Computed values

## ZnGaInO4 (space group P2/m, No. 10), pair made of Ga on the Zn site and an In vacancy defect, Ga and Zn ordered in rows, charge -2, on the In site with 6 O at 2.15 to 2.21 Å, atom: O with 1 Zn at 1.88 Å and 2 In at 2.06 Å, 2.4 Å from the defect
PBEsol ΔSCF on r2SCAN geometries results
remark: such values missed their lab check
oxygen 1s core-electron binding energy minus its value at the same site in the defect-free lattice: -1.51 eV
O 1s core-level binding energy shift relative to the average over O sites in the perfect crystal: -1.75 eV